Calculated properties

amorphous SiO2 with 4.1 OH per nm², reaction O-H* + SiH(NMe2)3 → O-Si(NMe2)3* + H2 (SiH(NMe2)3 = tris(dimethylamino)silane), 1.45 nm² cell, gas at 10 Pa; transition-state theory on ωB97M-V//r2SCAN+rVV10 (remark: r2SCAN+rVV10 missed its lab check on sticking probabilities; one patch of a glass that a learned potential made; the slab has a lower form; with estimated vibrations); log10 of the surface reaction rate constant relative to the adsorbed state, k in s⁻¹, T = 250 °C -3.1